Simulation summary

With DFT-r2SCAN, we obtain for the (100) surface of Pb4STe3 [C2/m] (21.8 Å film) a surface energy of 0.4 J/m². With DFT-HSE06, we obtain for a Cs2GeCl4Br2(101) slab [I4/mmm] (11.9 Å thick) a surface energy of 0.1 J/m². Calculations on a BiCsSTe(11-20) slab [R3m] (10.9 Å thick) with DFT-HSE06 yield a surface energy of 0.2 J/m². Calculations on a TiHf4C2N3(001) slab [Immm] (7.9 Å thick) with r2SCAN+SOC (remark: doubtful: it includes the strain energy of another functional's geometry) yield a surface energy of 4.1 J/m². Calculations on a Cu2GeSe3(100) slab [Cmc2_1] (5.8 Å thick) with SevenNet-0 (machine-learned potential) yield a surface energy of 0.2 J/m². Calculations on an InHg2AgS4(010) slab [Cm] (10.3 Å thick) with PET-MAD-S 1.6+D3(BJ) (machine-learned potential) yield a surface energy of 0.4 J/m². Calculations on a Ga4PtIr3(110) slab [P4/mmm] (10.3 Å thick) with DFT-HSE06 (remark: doubtful: it includes the strain energy of another functional's geometry) yield a surface energy of 1.6 J/m². Calculations on an AlGa2Zr6(10-10) slab [P-62m] (19.5 Å thick) with PET-OMAD-S (machine-learned potential) yield a surface energy of 1.7 J/m². With PET-OMat-S (machine-learned potential), we obtain for a Pb2SSe(101) slab [P4/nmm] (12.3 Å thick) a surface energy of 0.3 J/m². Calculations on a CoSi(100) slab [P2_1/c] (7.6 Å thick) with WC (remark: doubtful: it includes the strain energy of another functional's geometry) yield a surface energy of 2.7 J/m². With DFT-r2SCAN, we obtain for a Nb3N2(10-11) slab [R-3c] (8.7 Å thick) a surface energy of 2.5 J/m². With DFT-HSE06, we obtain for the (11-20) surface of V4ZnAlC2 [P-6m2] (5.8 Å film) (remark: doubtful: it includes the strain energy of another functional's geometry) a surface energy of 2.9 J/m². Calculations on a NiSi(100) slab [Pmmn] (4.4 Å thick) with DFT (LDA) (remark: doubtful: it includes the strain energy of another functional's geometry) yield a surface energy of 2.1 J/m². Calculations on a SnCo8(101) slab [I4/mmm] (9.7 Å thick) with MACE-MPA-0 (machine-learned potential) yield a surface energy of 2.1 J/m². With HSE12, we obtain for the (110) surface of BeCd2O3 [Cmc21] (15.0 Å film) (remark: doubtful: it includes the strain energy of another functional's geometry) a surface energy of 1.9 J/m². Calculations on a FeNb2(100) slab [I4/mcm] (12.0 Å thick) with PET-OMat-S (machine-learned potential) yield a surface energy of 2.3 J/m². Calculations on a Pb4MgS4Se(100) slab [Imm2] (8.1 Å thick) with mBEEF (remark: doubtful: it includes the strain energy of another functional's geometry) yield a surface energy of 0.3 J/m². With r2SCAN+SOC, we obtain for a ZnPtSr(010) slab [Pnma] (4.4 Å thick) a surface energy of 0.7 J/m². Calculations on an InNi2La2(100) slab [P4/mbm] (11.3 Å thick) with WC (remark: doubtful: it includes the strain energy of another functional's geometry) yield a surface energy of 1.4 J/m². With DFT-r2SCAN, we obtain for the (110) surface of YZrCo2 [P4/mmm] (9.0 Å film) (remark: doubtful: it includes the strain energy of another functional's geometry) a surface energy of 2.0 J/m². Calculations on a ZnNb4Ti4(100) slab [I4/mmm] (9.4 Å thick) with DFT (LDA) (remark: doubtful: it includes the strain energy of another functional's geometry) yield a surface energy of 2.6 J/m². Calculations on the (010) surface of CoNi5Zn6 [Cmmm] (5.8 Å film) with DFT-r2SCAN yield a surface energy of 1.8 J/m². Calculations on an In6P2As3Sb(110) slab [P2/m] (10.3 Å thick) with rMS-RPBEl (remark: doubtful: it includes the strain energy of another functional's geometry) yield a surface energy of 0.4 J/m². Calculations on a Cd3PbS4(010) slab [Cm] (4.2 Å thick) with DFT (LDA) (remark: doubtful: it includes the strain energy of another functional's geometry) yield a surface energy of 0.4 J/m².